{"compound": "In₂GeS", "space_group": "Pmn2₁, No. 31", "system": "pressurized to 1.5 GPa", "method": "r2SCAN meta-GGA", "longest distance from S to its first shell of neighbours [Å]": 2.673, "change in volume [%]": -2.933}
{"compound": "Ca₄P₂BrI", "space_group": "R3̄m, No. 166", "method": "DFT (PBEsol)", "elastic constant C13 [GPa]": 20.92, "elastic constant C33 [GPa]": 56.92, "elastic constant C44 [GPa]": 20.89, "Poisson's ratio (Hill average)": 0.242, "longitudinal speed of sound in a polycrystal [km/s]": 4.593, "transverse speed of sound in a polycrystal [km/s]": 2.680}
{"compound": "C₄H₁₄I₂CoN₂O₆", "space_group": "P2₁/c, No. 14", "method": "DFT (PBEsol)", "formation energy [eV/atom]": -0.69}
{"compound": "Sr₆In₂O", "space_group": "Fm3̄m, No. 225", "method": "DFT-LDA", "density of states within about 0.2 eV of the Fermi level [states/eV per atom]": 1.239}